DFT results

trigonal Hf4ZrSe10 (space group P-3m1, trigonal), +1.2% biaxial strain in the (0001) plane | MACE-MPA-0+D3(BJ) (machine-learned potential) | elastic strain energy 2.625 meV atom⁻¹ | ⟨σ∥⟩ (tension positive) 1.427 GPa
rhombohedral Ga6AlP3As4 (space group R3m, rhombohedral), -1% biaxial strain in the (0001) plane | GFN1-xTB (tight binding) | elastic strain energy 1.975 meV atom⁻¹ | ⟨σ∥⟩ (tension positive) -1.405 GPa
orthorhombic W3MoO12 (space group Pmm2, orthorhombic), -0.75% biaxial strain in the (100) plane | GGA-PBEsol | elastic strain energy 1.395 meV atom⁻¹ | ⟨σ∥⟩ (tension positive) -1.906 GPa
Pt4Co2Ge3 (space group Amm2), +1% biaxial strain in the (001) plane, other dimensions held | MACE-MPA-0 (machine-learned potential) | elastic strain energy 3.340 meV atom⁻¹ | ⟨σ∥⟩ (tension positive) 3.574 GPa
Zr2V3W4Mo (space group Cmm2), +3% uniaxial strain along [010] | MACE-MPA-0 (machine-learned potential) | elastic strain energy 10.22 meV atom⁻¹ | uniaxial stress σ (positive in tension) 6.813 GPa
Cd3ZnS4 (space group P3m1), -1.2% biaxial strain in the (0001) plane | PET-OMAD-S (machine-learned potential) | elastic strain energy 2.162 meV atom⁻¹ | ⟨σ∥⟩ (tension positive) -1.234 GPa
cubic SrF2 (space group Fm-3m), +1.2% biaxial strain in the (110) plane | PBE+D3(BJ) | elastic strain energy 1.752 meV atom⁻¹ | ⟨σ∥⟩ (tension positive) 1.369 GPa
WMoS4, 2D sheet, +0.75% biaxial strain in its plane | GGA-PBEsol | elastic strain energy 1.606 meV atom⁻¹ | average in-plane stress (tensile positive) 1.305 N/m
gallium(III) nitride (GaN), +2% uniaxial strain along [1-100] | GFN1-xTB (tight binding) | elastic strain energy 2.348 meV atom⁻¹ | uniaxial stress σ (positive in tension) 2.903 GPa
tetragonal WMoO6 (space group P4/n, tetragonal), -0.75% uniaxial strain along [100] | vdW-DF-cx | elastic strain energy 0.408 meV atom⁻¹ | uniaxial stress σ (positive in tension) -1.280 GPa
rhombohedral In6AlAs4Sb3 (space group R3m, rhombohedral), +2% biaxial strain in the (0001) plane, other dimensions held | GGA-PBE | elastic strain energy 8.080 meV atom⁻¹ | ⟨σ∥⟩ (tension positive) 1.957 GPa
BaCd2CSe (space group P3m1), +1% biaxial strain in the (0001) plane | LDA | elastic strain energy 1.583 meV atom⁻¹ | ⟨σ∥⟩ (tension positive) 1.103 GPa